Computed values

[DD-PBE0 on HSE06 geometries] ZnO, S(O)-V(Zn), charge +1, spin 1/2, about C1 symmetry, nucleus: Zn with 3 O at 1.95 to 1.96 Å and 1 S at 2.42 Å, 2.42 Å from the atom with the most spin: quadrupole coupling constant of ⁶⁷Zn = 23.7 MHz, ∫(ρ↑ − ρ↓) dV over the atom's Voronoi cell = 0.009 electrons
[PBEsol on HSE06 geometries] sapphire (Al2O3), Si(Al)-Zn(Al), charge +1, spin 1/2, about C1 symmetry, nucleus: Zn with 6 O at 1.92 to 2.24 Å, part of the defect, 2.07 Å from the atom with the most spin: quadrupole coupling constant of ⁶⁷Zn = -26.8 MHz, ∫(ρ↑ − ρ↓) dV over the atom's Voronoi cell = 0.143 electrons